Calculated properties

According to rev-vdW-DF2//r²SCAN+rVV10, the etch step (*Si)(*SiH)SiF2 + HCl(g) → (*Si)SiClF2 + *SiH2 (HCl breaking the Si-Si chain bond; once the site has reacted with 1 HF) on Si(110), with one H on each top Si atom (1.25 nm² cell) (remark: r2SCAN+rVV10 missed its lab check on barriers) has an activation barrier (from the adsorbed state) of 1.21 eV, a transition-state energy (relative to the separated reactants) of 1.01 eV and a reverse barrier of 1.03 eV.
At the rev-vdW-DF2//r²SCAN+rVV10 level, the ligand transfer F* + Zn(CH3)2 → CH3* + ZnF(CH3), which hands CH3 to a top Hf atom (originally bonded to 5 F and 1 O) on amorphous HfO2 with 6.7 F per nm² (1.19 nm² cell) (remark: r2SCAN+rVV10 missed its lab check on barriers; a higher saddle may lie on the way; a lower path may exist; one patch of a glass that a learned potential made; the barrier may be largely the molecule's release from another site; the surface is metastable, as it has a lower form) shows an activation barrier (from the adsorbed state) of 1.22 eV, a transition-state energy (relative to the separated reactants) of 0.59 eV, a reverse barrier (from the adsorbed products) of 0.27 eV and an overall barrier (largest rise from any state to a later one, desorption included) of 1.78 eV.
At the r²SCAN+rVV10 level, the ligand transfer F* + Hacac → acac* + HF, which hands acac to the added Zr atom (originally bonded to 6 F) on (100) surface of β-ZrF4 with one ZrF4 unit added (1.54 nm² supercell) (remark: this method missed its lab check on barriers; a higher saddle may lie on the way; a lower path may exist; a surface atom is also pulled from its site; the barrier may be largely the molecule's release from another site; the saddle may be that of another motion) shows an activation barrier (from the adsorbed state) of 0.65 eV, a transition-state energy (relative to the separated reactants) of -1.03 eV, a reverse barrier (from the adsorbed products) of 0.32 eV and an overall barrier (largest rise from any state to a later one, desorption included) of 1.11 eV.
According to rev-vdW-DF2//r²SCAN+rVV10, the reaction O-H* + TiCl4 → O-TiCl3* + HCl (first ligand exchange) on hydroxylated monoclinic ZrO2(-111) with 4.5 bridging OH/nm² (1.33 nm² supercell) (remark: r2SCAN+rVV10 missed its lab check on barriers) has an activation barrier (from the adsorbed state) of 0.71 eV, a transition-state energy (relative to the separated reactants) of -1.66 eV, a reverse barrier (from the adsorbed products) of 0.37 eV and an overall barrier (largest rise from any state to a later one, desorption included) of 0.75 eV.
At the rev-vdW-DF2//r²SCAN+rVV10 level, the reaction Ru(PhEt)(Et-chd·H)* + H2 → Ru(Et-chd·H)(H2)* + PhEt (with further changes of bonds) on amorphous Al2O3 with 7.2 OH per nm², carrying the product of O-H* + Ru(PhEt)(Et-chd) → O-Ru(PhEt)(Et-chd·H)* (1.11 nm² cell) (remark: not checked against measurements; a higher saddle may lie on the way; a lower path may exist; one patch of a glass that a learned potential made; the slab has a lower form) shows an activation barrier (from the adsorbed state) of 0.41 eV and a transition-state energy (relative to the separated reactants) of 0.30 eV.
At the HSE06-D3(BJ)//r²SCAN+rVV10 with a CCSD(T) cluster correction level, the etch step (*O)SiF3 + HCl(g) → *OH + SiClF3(g) (HCl breaking the last Si-O back bond) on α-cristobalite SiO2(101) with 4.9 single silanols per nm² (1.63 nm² cell) (remark: r2SCAN+rVV10 missed its lab check on barriers) shows an activation barrier (from the adsorbed state) of 1.42 eV, a transition-state energy (relative to the separated reactants) of 1.02 eV and a reverse barrier (from the adsorbed products) of 0.71 eV.
At the optB88-vdW//r²SCAN+rVV10 level, the reaction Ru(dmbd)(CO)3 → Ru(CO)3* + dmbd* (Ru(dmbd)(CO)3 = tricarbonyl(2,3-dimethylbutadiene)ruthenium) on bare TiN(100) (1.16 nm² cell) (remark: r2SCAN+rVV10 missed its lab check on barriers; from a constrained structure, not a true saddle) shows an activation barrier (from the adsorbed state) of 0.60 eV and a transition-state energy (relative to the separated reactants) of -0.92 eV.
According to r²SCAN+rVV10, the reaction H* + H* → H2(g) (recombinative desorption) at the two atoms of one dimer (Si-H and Si-H) on hydrogen-covered silicon (001)-2×1 surface with a single carbon atom in the nearest like top-layer site without a bond to the reaction site (2.36 nm² supercell) (remark: this method missed its lab check on barriers) has an activation barrier of 2.66 eV and a reverse barrier (from the adsorbed products) of 0.50 eV.
At the optB88-vdW//r²SCAN+rVV10 level, the reaction BuNH2 → C4H10N* + H* (by C-H scission; BuNH2 = butylamine) on bare W(110) surface (surface cell area 1.13 nm²) (remark: r2SCAN+rVV10 missed its lab check on barriers) shows an activation barrier (from the adsorbed state) of 0.69 eV and a transition-state energy (relative to the separated reactants) of -0.96 eV.
According to r²SCAN+rVV10, the etch step (*N)2(*NH)Si(OH) + HF(g) → (*N)(*NH)SiF(OH) + *NH (HF breaking the Si-N back bond (to *N), with a neighbouring group of the surface as the proton's relay) on β-Si3N4(0001) with 6.0 OH and 6.0 NH per nm² (1.50 nm² cell) (remark: this method missed its lab check on barriers; the surface is metastable, as it has a lower form) has an activation barrier (from the adsorbed state) of 1.39 eV, a transition-state energy (relative to the separated reactants) of 0.80 eV, a reverse barrier (from an intermediate) of 0.91 eV and an overall barrier (largest rise from any state to a later one) of 1.39 eV.
At the RPBE//r²SCAN+rVV10 level, the etch step F2(g) → F (on a further Si) + F (on its neighbour Ge and a further Si), with the surface's Ge-Si parted (the first reaction of F2 near the Ge-Ge back bond of (*Ge)2GeF2; once the site has reacted with 1 F2) on Si0.5Ge0.5(100)-(2×1), with one F on each dimer atom (1.22 nm² cell) (remark: r2SCAN+rVV10 missed its lab check on barriers; another bond may react more easily; one random arrangement of the alloy; the saddle may be that of another motion) shows an activation barrier (from the adsorbed state) of 0.06 eV, a transition-state energy (relative to the separated reactants) of 0.27 eV, a reverse barrier of 5.17 eV and an overall barrier (largest rise from any state to a later one) of 0.27 eV.
At the rev-vdW-DF2//r²SCAN+rVV10 level, the ligand transfer Cl* + H(Me2amd) → Me2amd* + HCl (Me2amd = N,N'-dimethylacetamidinate), which hands Me2amd to a top Zn atom (originally bonded to 4 Cl) on δ-ZnCl2(100) (1.82 nm² cell) (remark: r2SCAN+rVV10 missed its lab check on barriers; a lower path may exist; no saddle was found; other bonds change too; the product has a lower form) shows an activation barrier (from the adsorbed state) of 2.51 eV.
At the rev-vdW-DF2//r²SCAN+rVV10 level, the reaction MoCl5 → MoCl4* + Cl* at a full inhibitor layer of aniline (bound by aniline → C6H6N* + ½ H2; 2.0 per nm²), less one molecule per cell, on bare Co(0001) surface (surface cell area 1.47 nm²) (remark: not checked against measurements; an unconfirmed saddle; its electronic state is in doubt) shows an activation barrier (from the adsorbed state) of -0.12 eV.
According to HSE06-D3(BJ)//r²SCAN+rVV10, the reaction C5H13O2Si* + H2 → C5H14O2Si + H* at a full inhibitor layer of trimethoxy(propyl)silane (bound by Si(nPr)(OMe)3 + H* → SiC5H13O2* + CH4O; 2.0 per nm²) on amorphous TiO2 surface with an OH density of 4.1 nm⁻² (surface cell area 1.46 nm²) (remark: r2SCAN+rVV10 missed its lab check on layers' densities and losses; one patch of a glass that a learned potential made) has an activation barrier (from the adsorbed state) of 2.25 eV, a transition-state energy (relative to the separated reactants) of 2.15 eV, a reaction energy (from the separated reactants to the adsorbed products) of 1.22 eV, a reaction energy (from the separated reactants to the separated products) of 2.32 eV, a reaction energy (from the separated reactants to the separated products, with the surface annealed) of 2.19 eV and a desorption energy of the gaseous product of 1.10 eV.
At the r²SCAN+rVV10 level, the reaction O-H* + TaCl5 → O-TaCl4* + HCl (first ligand exchange) on amorphous Ta2O5 surface with an OH density of 4.7 nm⁻² (1.27 nm² supercell) (remark: this method missed its lab check on barriers; one patch of a glass that a learned potential made; other bonds change too) shows an activation barrier (from the adsorbed state) of 0.58 eV, a transition-state energy (relative to the separated reactants) of -1.97 eV, a reverse barrier (from an intermediate) of 0.06 eV and an overall barrier (largest rise from any state to a later one, desorption included) of 1.08 eV.
At the RPBE//r²SCAN+rVV10 level, the etch step CH3Cl(g) → CH3 (on 1 O) + Cl (on 2 Zn) (CH3Cl breaking its C-Cl bond) on bare wz-ZnO(10-10) slab (cell area 1.34 nm²) (remark: not checked against measurements) shows an activation barrier (from the adsorbed state) of 1.28 eV, a transition-state energy (relative to the separated reactants) of 1.17 eV and a reverse barrier of 1.93 eV.